DFT results

Q: What does DFT (PBEsol) give for a (100) slab of Na₃HF₂ in No. 12 (10.0 Å thick layer)?
A: The ionization energy is 4.47 eV.

Task: estimate the HSE06 hybrid DFT result for Y₂In₂Ga₃AlN₈ in No. 6.
Answer: calculated electronic band gap 1.94 eV

Q: What does r2SCAN meta-GGA give for Ti₂SnGeO₈ in No. 71?
A: The bulk modulus K is 226 GPa.

Q: What does HSE06@PBE give for a (112̄0) slab of MgGeN₂ in No. 156 (9.6 Å thick layer)?
A: The electron affinity χ is 3.74 eV.